First-principles data

- tetragonal MnMgLaSi2 (I-4m2, #119): DFT-r2SCAN site moments (La) -0.06 μB, site moments (Mg) -0.03 μB, site moments (Mn) 3.76 μB, site moments (Si) -0.06 μB
- trigonal IrTlRbCl6 (P312, #149): r2SCAN+rVV10 computed least direct gap 0.31 eV, computed band gap with spin-orbit coupling 0.00 eV
- tetragonal CrK2CsO4 (I-42m, #121): r2SCAN+U magnetic moment 0.12 μB/atom
- orthorhombic Cu3YSr2O7 (Pmmm, #47): DFT-r2SCAN states at the Fermi level 0.18 per eV per atom